Task: estimate the r2SCAN+rVV10 result for silver technetium chloride (AgTcCl4) [P-1].
Answer: mean Bader basin volume (Ag) 19.9 Å³, mean Bader basin volume (Tc) 14.5 Å³ and mean Bader basin volume (Cl) 26.2 Å³

Task: estimate the r2SCAN result for PdAuBi2 intermetallic [P-3m1].
Answer: mean Bader basin volume (Pd) 19.5 Å³, mean Bader basin volume (Au) 24.3 Å³ and mean Bader basin volume (Bi) 26.5 Å³

Q: What does r2SCAN give for Sc6Ti7Ni16 intermetallic [Fm-3m]?
A: The mean Bader basin volume (Sc) is 12.0 Å³, the mean Bader basin volume (Ti) is 10.3 Å³ and the mean Bader basin volume (Ni) is 16.4 Å³.

Q: What does r2SCAN give for strontium palladium phosphide (Sr2Pd5P2) [P4/mmm]?
A: The mean Bader basin volume (Sr) is 15.8 Å³, the mean Bader basin volume (Pd) is 19.3 Å³ and the mean Bader basin volume (P) is 16.7 Å³.

Q: What does r2SCAN give for lanthanum palladium copper silicide (La2PdCuSi2) [P-6m2]?
A: The mean Bader basin volume (La) is 22.3 Å³, the mean Bader basin volume (Pd) is 23.2 Å³, the mean Bader basin volume (Cu) is 18.4 Å³ and the mean Bader basin volume (Si) is 23.2 Å³.

Task: estimate the r2SCAN result for BaOSZn [P3m1].
Answer: mean Bader basin volume (Ba) 25.8 Å³, mean Bader basin volume (Zn) 13.7 Å³, mean Bader basin volume (O) 16.4 Å³ and mean Bader basin volume (S) 29.9 Å³

Task: estimate the r2SCAN+U+rVV10 result for cesium strontium manganese bromide (CsSrMn2Br8) [P-3].
Answer: mean Bader basin volume (Cs) 40.6 Å³, mean Bader basin volume (Sr) 19.5 Å³, mean Bader basin volume (Mn) 14.4 Å³ and mean Bader basin volume (Br) 40.4 Å³

Task: estimate the r2SCAN result for Mg5IrAg4 intermetallic [P4/mmm].
Answer: mean Bader basin volume (Mg) 5.9 Å³, mean Bader basin volume (Ir) 28.9 Å³ and mean Bader basin volume (Ag) 28.6 Å³

Task: estimate the r2SCAN+rVV10 result for lithium promethium telluride (LiPmTe2) [R-3m].
Answer: mean Bader basin volume (Li) 4.3 Å³, mean Bader basin volume (Pm) 20.4 Å³ and mean Bader basin volume (Te) 47.1 Å³

Q: What does r2SCAN give for Ca2Pt3AgZn4 intermetallic [P-4m2]?
A: The mean Bader basin volume (Ca) is 13.8 Å³, the mean Bader basin volume (Pt) is 26.8 Å³, the mean Bader basin volume (Ag) is 19.8 Å³ and the mean Bader basin volume (Zn) is 14.7 Å³.

Task: estimate the r2SCAN result for NbWIrPt intermetallic [Pmmm].
Answer: mean Bader basin volume (Nb) 12.0 Å³, mean Bader basin volume (W) 14.3 Å³, mean Bader basin volume (Ir) 17.8 Å³ and mean Bader basin volume (Pt) 17.8 Å³

Task: estimate the r2SCAN result for LuNiSn4 intermetallic [Cmmm].
Answer: mean Bader basin volume (Lu) 16.8 Å³, mean Bader basin volume (Ni) 14.3 Å³ and mean Bader basin volume (Sn) 26.1 Å³

Task: estimate the r2SCAN+rVV10 result for Cl3I4Sb3Se [P3m1].
Answer: mean Bader basin volume (Sb) 21.7 Å³, mean Bader basin volume (Se) 35.8 Å³, mean Bader basin volume (I) 45.9 Å³ and mean Bader basin volume (Cl) 34.1 Å³

Task: estimate the r2SCAN+rVV10 result for BePo2Rb2 [Ibam].
Answer: mean Bader basin volume (Rb) 31.6 Å³, mean Bader basin volume (Be) 4.2 Å³ and mean Bader basin volume (Po) 61.2 Å³

Task: estimate the r2SCAN result for lanthanum copper ruthenium oxide (LaCu3Ru4O12) [Im-3].
Answer: mean Bader basin volume (La) 15.8 Å³, mean Bader basin volume (Cu) 9.5 Å³, mean Bader basin volume (Ru) 10.7 Å³ and mean Bader basin volume (O) 10.1 Å³

Q: What does r2SCAN give for B2Fe5Mn2Si [P4/mbm]?
A: The mean Bader basin volume (Mn) is 10.2 Å³, the mean Bader basin volume (Fe) is 10.7 Å³, the mean Bader basin volume (Si) is 11.4 Å³ and the mean Bader basin volume (B) is 8.0 Å³.

Task: estimate the r2SCAN result for Sc2RhAl intermetallic [P4/mmm].
Answer: mean Bader basin volume (Sc) 11.2 Å³, mean Bader basin volume (Rh) 26.8 Å³ and mean Bader basin volume (Al) 22.3 Å³

Task: estimate the r2SCAN result for calcium palladium gallium germanide (CaPdGaGe2) [I-4m2].
Answer: mean Bader basin volume (Ca) 14.1 Å³, mean Bader basin volume (Pd) 21.2 Å³, mean Bader basin volume (Ga) 16.6 Å³ and mean Bader basin volume (Ge) 21.5 Å³

Q: What does r2SCAN give for barium lanthanum molybdenum oxide (Ba3La2MoO9) [P-3m1]?
A: The mean Bader basin volume (Ba) is 25.7 Å³, the mean Bader basin volume (La) is 17.6 Å³, the mean Bader basin volume (Mo) is 8.3 Å³ and the mean Bader basin volume (O) is 15.4 Å³.

Task: estimate the r2SCAN+rVV10 result for C12H24MnN6O8 [P-1].
Answer: mean Bader basin volume (N) 15.3 Å³, mean Bader basin volume (H) 4.5 Å³, mean Bader basin volume (Mn) 10.2 Å³, mean Bader basin volume (C) 8.7 Å³ and mean Bader basin volume (O) 16.9 Å³

Q: What does r2SCAN give for lead mercury oxide (PbHg2O4) [C2/m]?
A: The mean Bader basin volume (Pb) is 14.5 Å³, the mean Bader basin volume (Hg) is 20.4 Å³ and the mean Bader basin volume (O) is 13.6 Å³.

Q: What does r2SCAN give for barium platinum oxide (Ba2Pt7O18) [P-1]?
A: The mean Bader basin volume (Ba) is 21.6 Å³, the mean Bader basin volume (Pt) is 12.2 Å³ and the mean Bader basin volume (O) is 11.1 Å³.

Task: estimate the r2SCAN result for Hf2N2O [P2_1/m].
Answer: mean Bader basin volume (Hf) 10.5 Å³, mean Bader basin volume (O) 13.1 Å³ and mean Bader basin volume (N) 14.0 Å³

Q: What does r2SCAN give for tantalum oxide (Ta2O5) [P2/m]?
A: The mean Bader basin volume (Ta) is 9.2 Å³ and the mean Bader basin volume (O) is 13.9 Å³.

Q: What does r2SCAN give for lanthanum yttrium manganese silicide (LaY3Mn4Si4) [P4mm]?
A: The mean Bader basin volume (La) is 24.7 Å³, the mean Bader basin volume (Y) is 17.6 Å³, the mean Bader basin volume (Mn) is 14.1 Å³ and the mean Bader basin volume (Si) is 26.7 Å³.

Q: What does r2SCAN give for Mg4Rh3Ag [R-3m]?
A: The mean Bader basin volume (Mg) is 5.3 Å³, the mean Bader basin volume (Rh) is 25.9 Å³ and the mean Bader basin volume (Ag) is 23.5 Å³.

Q: What does r2SCAN give for Sc4Se2Si [Cmcm]?
A: The mean Bader basin volume (Sc) is 13.4 Å³, the mean Bader basin volume (Si) is 35.2 Å³ and the mean Bader basin volume (Se) is 29.3 Å³.

Task: estimate the r2SCAN result for AsSc4Se2Si [P2/m].
Answer: mean Bader basin volume (Sc) 11.3 Å³, mean Bader basin volume (Si) 29.9 Å³, mean Bader basin volume (As) 29.8 Å³ and mean Bader basin volume (Se) 29.8 Å³

Task: estimate the r2SCAN+rVV10 result for K3Y2ScSe6 [C2/m].
Answer: mean Bader basin volume (K) 21.1 Å³, mean Bader basin volume (Y) 15.2 Å³, mean Bader basin volume (Sc) 11.1 Å³ and mean Bader basin volume (Se) 37.8 Å³

Q: What does r2SCAN give for CaRh3GaSn intermetallic [P-6m2]?
A: The mean Bader basin volume (Ca) is 14.5 Å³, the mean Bader basin volume (Rh) is 21.4 Å³, the mean Bader basin volume (Ga) is 13.9 Å³ and the mean Bader basin volume (Sn) is 18.3 Å³.

Q: What does r2SCAN give for La4NiRh2 [Fdd2]?
A: The mean Bader basin volume (La) is 27.3 Å³, the mean Bader basin volume (Ni) is 24.4 Å³ and the mean Bader basin volume (Rh) is 31.9 Å³.

Q: What does r2SCAN give for lanthanum nickel arsenide (LaNi4As2) [R-3m]?
A: The mean Bader basin volume (La) is 21.7 Å³, the mean Bader basin volume (Ni) is 11.9 Å³ and the mean Bader basin volume (As) is 18.7 Å³.